Simulation summary

## S-doped 4H-SiC (P6₃mc, 1.3×10²¹ cm⁻³, 2.78% of Si sites substituted), neutral periodic dopants at a hexagonal site (4 C neighbours), undoped r2SCAN lattice, m site symmetry, no spin-orbit
TASK on r2SCAN geometries results
remark: not checked against measurements; another form is close in energy, and other methods may prefer it; one dopant per cell can't show mixed charge states
no. of free carriers per dopant (host conduction or valence band): 0.00

## GeSe (amorphous), reaction Ge-Ge + CH3OH → Ge-OCH3 + H-Ge of one molecule with one Ge-Ge bond, single bond picked as typical, 2.6 Å, attacked Ge with Se/Ge neighbour counts 3/1, leaving Ge with Se/Ge counts 2/1, angles 94° and 103° to the bond
r2SCAN on r2SCAN+rVV10 geometries results
remark: barely checked against measurements; a learned potential made the glass; probably about 0.2 eV too low, to judge by coupled cluster on molecules; the attacked bond doesn't fully break
relative TS energy ΔETS (w.r.t. the gas-phase reactant and guest-free glass): 2.55 eV
activation barrier ΔE‡ referenced to the molecule's most stable precursor state at the bond: 2.00 eV

## 4H-SiC, Mg_{Si}-Mg_{Si} complex, 4H polytype, charge -1, spin 3/2, on the hexagonal site of Si and the quasi-cubic site of Si, about C1 symmetry, nucleus: C with 3 Si at 1.82 to 1.84 Å and 1 Mg at 2.10 Å, 3.21 Å from the atom with the most spin
DFT-HSE06 results
¹³C hyperfine A-tensor eigenvalue closest to zero: 3.00 MHz
principal ¹³C hyperfine coupling constant of intermediate magnitude: 4.02 MHz
¹³C hyperfine principal value Azz (largest in magnitude): 20.9 MHz
core spin-polarisation contribution to the ¹³C Fermi contact term: -7.09 MHz

## a-InGaZnO4 (6.9 OH/nm²), N atom (bonded to 2 C and Ga) of intact adsorbed Ga(NMe2)3, areal coverage of 0.86 per square nanometer
PBEsol ΔSCF on r2SCAN+rVV10 geometries results
remark: its lab check passed, but had no case like this; one small patch, and a learned potential made the glass; the surface is metastable, as it has a lower form; a bond of the surface opens
N 1s BE (vs. E_vac of the adsorbate-free surface, one-point calibration to experiment): 402.91 eV

## o-HfO2 (Pca21, No. 29), C_{O} center, O sublattice position coordinated by 4 Hf atoms, mean separation 2.18 Å, total spin magnetization 0 μB (charge state +6), 1 μB (charge state +5), metastable state of the +5 defect
HISS results
remark: it has rearranged away from the named sites; one charge is never the lowest (negative U); an unsure charge correction; a lower structure may be missing; this method missed its lab check
(6+/5+) CTL above the VBM: 4.90 eV
(6+/5+) CTL below the CBM: 2.07 eV

## MoBr4(ads) on Mo3Si(110) with Si termination and a precoverage of 8.9 Si/nm², in-plane cell area 1.35 nm²
rev-vdW-DF2 results
remark: an adsorbed state may be short-lived
net adsorbate charge (Bader partitioning of the electron density): -1.24 e
ΔΦ (after minus before adsorption): 0.08 eV
top harmonic vibrational frequency of the adsorbed species: 188 cm^-1

## SiH2Cl on Si-terminated tetragonal WSi2(112) in the presence of preadsorbed fluorine (14.5 × 10¹⁴ atoms/cm²), in-plane cell area 1.24 nm²
rev-vdW-DF2 results
remark: the surface itself rearranges; the layer rearranges into a lower form than its reference; the layer has a lower arrangement that the search missed; may include a further rebuilding of the surface
net adsorbate charge (Bader partitioning of the electron density): 0.25 e
ΔΦ (after minus before adsorption): -0.12 eV
top harmonic vibrational frequency of the adsorbed species: 2224 cm^-1

## the reaction Ru(CO)4* → Ru(CO)3* + CO* on Al/Ru-terminated RuAl(110)
rev-vdW-DF2 results
remark: this method puts whole depositions too far uphill; a bond is so stretched that an adsorbate may be little more than its pieces; a ligand is bound by another atom than usual
ΔE_rxn (species adsorbed separately): 0.12 eV